First-principles data

Q: What does r2SCAN+rVV10 give for Pb(PF6)F [P-1]?
A: The density is 5.67 g/cm³, the energy above competing phases is -47 meV/atom and the cohesive energy is 4.25 eV/atom.

Q: What does r2SCAN give for Sc2MnFe3 [P63/mmc, #194]?
A: The density is 5.78 g/cm³, the energy above competing phases is 73 meV/atom, the cohesive energy is 4.30 eV/atom and the states at Fermi level is 0.78 per eV per atom.

Q: What does PBEsol, Reuss's bound at 300 K give for GdScIr4 [F-43m, #216]?
A: The Reuss bulk modulus at 300 K by PBEsol is 218 GPa.

Task: estimate the PBE result for SrPSe3 [P21/c, #14].
Answer: net magnetic moment 0.00 μB per atom

Q: What does r2SCAN+rVV10 give for BaSrAl8Te14 [C2, #5]?
A: The net magnetic moment is 0.00 μB per atom.

Q: What does HSEsol give for Cs2CdI2Cl2 [I4/mmm, #139]?
A: The formation energy is -1.56 eV per atom.

Task: estimate the r2SCAN result for NaTl3 [Pm-3m, #221].
Answer: density 9.44 g/cm³, energy above competing phases 8 meV/atom, cohesive energy 1.92 eV/atom and states at Fermi level 0.56 per eV per atom

Q: What does HSE06 give for B3PO3 [Amm2, #38]?
A: The calculated least direct gap is 4.08 eV.

Task: estimate the r2SCAN result for BaTi3GaBi4 [P6/mmm, #191] (NSP calculation).
Answer: bulk modulus 45 GPa

Q: What does r2SCAN give for Li4SrN2 [R-3m, #166]?
A: The net magnetic moment is 0.00 μB per atom.

Task: estimate the PBE result for Pu2C3-type Ce2C3.
Answer: bulk modulus 115 GPa

Q: What does r2SCAN give for LiB2C2 [Pbcn, #60]?
A: The formation energy is -0.08 eV per atom.

Task: estimate the r2SCAN result for TiNbC [P3m1].
Answer: volume 13.6 Å³ per atom

Task: estimate the r2SCAN result for PrMnCo4 [P-6m2, #187].
Answer: volume 14.9 Å³ per atom

Q: What does r2SCAN give for RbLaRu2O6 [R32, #155]?
A: The largest atomic moment is 1.10 μB, the magnetisation is 0.38 T, the size of the spin polarisation at Fermi level is 100 % and the lead of parallel spins over the best other order is 54 meV per magnetic atom.

Task: estimate the PBE result for NbMoB [Fmmm, #69].
Answer: density 8.52 g/cm³, energy above competing phases 148 meV/atom, cohesive energy 6.93 eV/atom and states at Fermi level 0.31 per eV per atom

Task: estimate the r2SCAN+U result for Fr5Co2O7 [Fmmm].
Answer: density 5.90 g/cm³

Task: estimate the r2SCAN result for CuMoO4 [P42/m].
Answer: largest atomic moment 0.68 μB, magnetisation 0.00 T and lead of parallel spins over the best other order -7 meV per magnetic atom

Q: What does r2SCAN give for Hf3Ni4Si4 [Immm, #71]?
A: The shear modulus is 122 GPa and the Young's modulus is 301 GPa.

Task: estimate the r2SCAN+U result for MnV6O7 [R-3, #148].
Answer: formation energy -2.10 eV per atom

Q: What does PBE give for Li3Mn4Co5Ge4 [P-43m, #215]?
A: The volume is 11.9 Å³ per atom.

Q: What does r2SCAN give for YbTa4Ge4 [P-1, #2]?
A: The net magnetic moment is 0.00 μB per atom.

Task: estimate the r2SCAN result for BaCdTl [Pnma].
Answer: density 7.59 g/cm³, energy above competing phases -13 meV/atom, cohesive energy 2.19 eV/atom and states at Fermi level 0.74 per eV per atom

Q: What does r2SCAN+U give for Ag2TiF8 [P-1, #2]?
A: The volume is 17.4 Å³ per atom.